DFT results

| Crystal | Symmetry | System | Theory | Longest Re–X distance (X = first-shell neighbor) [angstrom] | Average lateral strain [%] |
|---|---|---|---|---|---|
| WMo2ReS8 | Cm | -1.5% uniaxial strain along [010] | r2SCAN+D3(BJ) | 2.399 | 0.391 |